| Crystal | Symmetry | Theory | Result |
|---|---|---|---|
| SrNiAu2 | R3m | DFT (r2SCAN) | density 10.02 g/cm³; mean distance to the nearest neighbour 2.689 Å; lattice constant a 4.458 Å; lattice constant c 15.60 Å; mean distance from the Au site to its 6 nearest neighbours 2.683 Å |
| MnV$_{3}$Hf$_{2}$ | R$\bar{3}$m | optPBE-vdW | computed band gap 0.00 eV |